Calculated properties

| formula | symmetry | method | remark | energy of mixing from GaN and GaP in the P63mc structure [meV/atom] |
|---|---|---|---|---|
| Ga4P3N | P3m1 | DFT (PBE) | doubtful: the cell and its end members may not have kept one structure | 174.5 |